zinc-blende AlP, Ge_P, net charge -1 per defect, number density 1 x 10^20/cm^3, scattering by free charge carriers excluded / HSE06 (partly with r2SCAN force constants) + T-matrix and Boltzmann transport (remark: the same calculation in r2SCAN missed its lab check on dopants that give free carriers; the defect's scattering is probably a little low) / κ_L reduction at room temperature 45 % / defect contribution to the thermal resistivity at room temperature 7.8 m K/kW